{"compound": "cubic ruthenium monosilicide", "space_group": "#221", "system": "Al diffusion via vacancies, on Si's site, paired with a vacancy of Si", "method": "optB86b-vdW on r2SCAN geometries", "remark": "not checked against measurements", "binding energy of the solute–vacancy pair (positive values mean binding) [eV]": -0.05}
{"compound": "a-InGaZnO4 (cooling rate 3 K/ps)", "system": "Zn atom (bonded to 3 O and 1 H; to 4 O without the defect; 1.79 Å from the defect) at an O vacancy holding one H (charge +1; as H on metal; the missing O was bonded to 1 In, 1 Ga and 1 Zn; nearest metals Ga at 1.9 Å, Zn at 1.9 Å, In at 2.2 Å, Ga at 3.5 Å and Ga at 3.5 Å)", "method": "r²SCAN", "remark": "not checked against measurements; a learned potential made the glass; without the cell's charged background, about 0.2 eV higher per unit of positive charge; with the core hole its sign may differ", "initial-state chemical shift of the Zn 1s binding energy from its mean in the defect-free film [eV]": 0.87, "initial-state Zn 1s core-level binding energy shift relative to the same atom in the defect-free structure [eV]": 1.12}
{"compound": "clean rutile TiO2 (110) surface", "system": "ordered monolayer of the amine C12H27N (R-NH2 → RNH2*, R = dodecyl)", "method": "rev-vdW-DF2", "remark": "not checked against measurements; sensitive to the slab's thickness; a small difference, which magnifies errors", "differential reaction energy per molecule from 2.61 to 3.49 molecules/nm² (negative = favorable) [eV]": -1.5}
{"compound": "amorphous Al2O3 surface with OH at an areal density of 7.2 nm⁻²", "system": "C atom (bonded to 3 H and C; one of 4 alike) of intact adsorbed Si(OEt)4, coverage 0.45 per nm²", "method": "r2SCAN on r2SCAN+rVV10 geometries", "remark": "one small patch, and a learned potential made the glass; the surface is metastable, as it has a lower form", "ground-state Bader charge of C [e]": 0.10, "Q_Bader of C (final state, incl. core-hole charge) [e]": -1.14, "increase in the adsorbate's Bader electron population with the core hole (an overestimate of the charge transfer)": 0.07, "range (max − min) of C 1s shifts over like atoms in the initial-state approximation [eV]": 0.36}
{"compound": "MgO", "space_group": "Fm-3m", "system": "B on Mg's site next to Sc on Mg's site, charge +2, atom: B with 3 O at 1.40 to 1.41 Å and 3 Mg at 2.43 to 2.44 Å, part of the defect", "method": "r²SCAN", "ground-state Bader charge of B [e]": 2.33}
{"compound": "product complex of the gas-phase reaction Hf(CH3O)(MeCp)2(CH3) + HOSiH2OSiH2OH → Hf(OSiH2OSiH2OH)(MeCp)2(CH3) + CH3OH", "system": "singlet; path: proton relay through the neighboring OH; second reactant: a molecular model of a pair of neighbouring silanols; surface modeled: silica", "method": "ωB97M-V//ωB97X-D3(BJ)", "remark": "not checked against measurements", "enthalpy minus the summed enthalpies of the isolated reactants, all at 298 K [kJ/mol]": -72.1}
{"compound": "amorphous form of In2O3", "system": "H atom (neighbours In at 1.83 Å (which has 4 O), In at 2.13 Å (5 O), In at 2.39 Å (4 O); nearest O at 2.76 and 2.79 Å) at an O vacancy holding one H (charge +1; as H on metal; the missing O was bonded to 4 In; nearest metals In at 2.0 Å, In at 2.3 Å, In at 2.4 Å, In at 2.8 Å and In at 4.0 Å)", "method": "r²SCAN", "remark": "such values missed their lab check, which had only other elements; a learned potential made the glass", "²H quadrupole coupling C_Q (eQV_zz/h) [MHz]": 0.040, "electric field gradient asymmetry parameter": 0.50}
{"compound": "BAs (F-43m) with Mg on 3.12% of the B sites (1.1×10²¹ cm⁻³)", "system": "periodic array of neutral dopants, at the undoped r2SCAN lattice, no spin-orbit coupling", "method": "TASK on r2SCAN geometries", "remark": "not checked against measurements", "VBM energy of the doped crystal relative to the pristine VBM, after alignment at the host cores [eV]": 0.243, "VBM spectral weight [%]": 83, "fraction of the valence band edge state on magnesium [%]": 1.5, "CBM shift upon doping, with host-core alignment [eV]": 0.079, "remaining spectral weight at the bottom of the conduction band [%]": 94, "proportion of the CBM wavefunction residing on Mg [%]": 0.5}
{"compound": "(010)-oriented NiSi (Pnma axes, b shortest) with 0.9 oxygen atoms per square nanometer adsorbed on its previously bare surface", "system": "reaction H2O(g) → O(surface) + H2(g), 1.13 nm² cell", "method": "r2SCAN+rVV10", "remark": "not checked against measurements; a rebuilt layer, which a real surface needn't reach; the starting surface has a lower form", "integral reaction energy at this coverage, averaged from zero coverage [eV]": -1.29}
{"compound": "hydrogenated amorphous Si network (H12Si108) in which 10% of the atoms are H", "system": "reaction Si-Si + CH3OH → Si-OCH3 + H-Si of one molecule with one Si-Si bond, at one 2.36 Å bond picked as typical, with the attacked Si bonded to 4 Si, and the leaving Si to 4 Si at angles of 88°, 102° and 111° to the bond", "method": "r2SCAN+rVV10", "remark": "a learned potential made the glass; some cells of the glass have a lower form", "ZPE(pre-reaction complex) − ZPE(free molecule) − ZPE(empty glass) [eV]": 0.05, "ZPVE contribution to the reaction energy ΔEr (w.r.t. the gas-phase reactant and guest-free glass) [eV]": 0.01}
{"compound": "orthorhombic dinickel silicide", "space_group": "#62", "system": "Y diffusion via vacancies, on Ni's site, paired with a vacancy of Ni, axes b < a < c", "method": "r²SCAN", "remark": "not checked against measurements; the host rearranges differently round the pair and the lone vacancy", "binding energy of the solute–vacancy pair (positive values mean binding) [eV]": 0.58}
{"compound": "cubic trimolybdenum silicide", "space_group": "#223", "system": "Mn diffusion via vacancies, on Mo's site, paired with a vacancy of Mo", "method": "r²SCAN", "remark": "not checked against measurements", "binding energy of the solute–vacancy pair (positive values mean binding) [eV]": 0.20}
{"compound": "amorphous gallium zinc oxide with an atomic Ga:Zn ratio of 1:5", "system": "O atom (bonded to 4 Zn; 3.57 Å from the defect) at an O vacancy holding one H (charge +1; as H on metal; the missing O was bonded to 1 Ga and 3 Zn; nearest metals Ga at 1.8 Å, Zn at 2.0 Å, Zn at 2.5 Å, Zn at 2.7 Å and Ga at 3.2 Å)", "method": "r²SCAN", "remark": "not checked against measurements; a learned potential made the glass; without the cell's charged background, about 0.2 eV higher per unit of positive charge; with the core hole its sign may differ", "initial-state chemical shift of the O 1s binding energy from its mean in the defect-free film [eV]": 0.30, "initial-state O 1s core-level binding energy shift relative to the same atom in the defect-free structure [eV]": -0.09}
{"compound": "Ru(0001)-(2×2) with 0.25 ML of O in hcp sites", "system": "C atom (bonded to 3 H and Pt, and to Ru of the surface) of intact adsorbed Pt(MeCp)Me3, coverage 0.99 per nm²", "method": "PBEsol ΔSCF on r2SCAN+rVV10 geometries", "remark": "not checked against measurements; partly dissociated, with a bond stretched by over 18%", "C 1s BE shift (adsorbate-free surface WF added, ref. C bonded to 3 H and Pt in MeCpPtMe3 gas) [eV]": -0.70}
{"compound": "α-cristobalite SiO2(101) slab with single (Q3) silanols at a coverage of 4.9 nm⁻²", "system": "N atom (in H3N2Ni; bonded to 2 H, N and Ni) of the adsorbed product of the step O-Ni(acac)* + N2H4 → O-Ni(NHNH2)* + Hacac (earlier: Ni(acac)2 binds at O-H and loses acac as Hacac), coverage 0.61 per nm²", "method": "HSE06 ΔSCF on r2SCAN+rVV10 geometries", "remark": "its lab check passed, but had no case like this; the product may have lower forms", "N 1s binding energy (referenced to the vacuum level of the adsorbate-free surface, calibrated to one measured line) [eV]": 407.90}
{"compound": "amorphous indium zinc oxide with an atomic In:Zn ratio of 5:1", "system": "O atom (bonded to 3 In and 1 Zn at 2.07 to 2.25 Å), defect-free, quenched sample 7", "method": "LAK on r2SCAN geometries", "remark": "such values missed their lab check; a learned potential made the glass", "oxygen-17 quadrupolar coupling C_Q [MHz]": 1.49}